Calculated properties

## NbScB2 (Amm2)
DFT-r2SCAN results
resistivity ρ at 300 K: 34 μΩ cm

## W4VTa3 (Cmmm)
DFT-r2SCAN results
resistivity ρ at 300 K: 8 μΩ cm

## CuZnCaGe2 (I-4m2)
DFT-PBEsol results
resistivity ρ at 300 K: 12 μΩ cm

## TaPt (R-3m)
DFT-r2SCAN results
resistivity ρ at 300 K: 11 μΩ cm

## Ni3Nb (P63/mmc)
DFT-r2SCAN results
resistivity ρ at 300 K: 28 μΩ cm

## InNbZr2 (P4/mmm)
DFT-PBEsol results
resistivity ρ at 300 K: 43 μΩ cm

## SnPd3Mg2 (P-3m1)
DFT-r2SCAN results
resistivity ρ at 300 K: 8 μΩ cm

## In2Zr6N (Fm-3m), cell parameters taken from Ti6In2N
DFT-PBEsol results
remark: doubtful
resistivity ρ at 300 K: 142 μΩ cm

## WMo2B2 (P4/mbm)
DFT-PBEsol results
resistivity ρ at 300 K: 21 μΩ cm

## InNb4SiC2 (P-6m2), cell parameters taken from Nb4InGaC2
DFT-r2SCAN results
resistivity ρ at 300 K: 35 μΩ cm

## Ni2TiSi (P63/mmc)
DFT-r2SCAN results
resistivity ρ at 300 K: 39 μΩ cm

## Ti2Nb2CN (Pm), cell parameters taken from Hf2Ti2CN
DFT-r2SCAN results
resistivity ρ at 300 K: 57 μΩ cm

## Al2Mo3Nb2Ta (C2)
DFT-r2SCAN results
remark: doubtful
resistivity ρ at 300 K: 117 μΩ cm

## Zr3PtNi2Zn3 (P-62m)
DFT-PBEsol results
resistivity ρ at 300 K: 53 μΩ cm

## Pt2TiYCa (I-4m2)
DFT-PBEsol results
resistivity ρ at 300 K: 60 μΩ cm

## V3C2Si (P63/mmc), cell parameters taken from Ti3C2Si
DFT-PBEsol results
resistivity ρ at 300 K: 55 μΩ cm

## Ti2LaSi4 (I4/mmm)
DFT-PBEsol results
resistivity ρ at 300 K: 45 μΩ cm

## TiTaN2 (Cmc21), cell parameters taken from TaWN2
DFT-PBEsol results
resistivity ρ at 300 K: 30 μΩ cm

## NbMo3 (Cmcm)
DFT-r2SCAN results
resistivity ρ at 300 K: 5 μΩ cm

## MoW2Si (P42/mmc), cell parameters taken from V2MoSi
DFT-PBEsol results
resistivity ρ at 300 K: 9 μΩ cm

## WMoRu4Rh2 (Amm2)
DFT-PBEsol results
resistivity ρ at 300 K: 13 μΩ cm

## TiHfAsP (P63mc)
DFT-r2SCAN results
resistivity ρ at 300 K: 31 μΩ cm

## AuCaSi3 (I4mm)
DFT-r2SCAN results
resistivity ρ at 300 K: 26 μΩ cm

## Hf4NiGe (I422)
DFT-PBEsol results
remark: doubtful
resistivity ρ at 300 K: 111 μΩ cm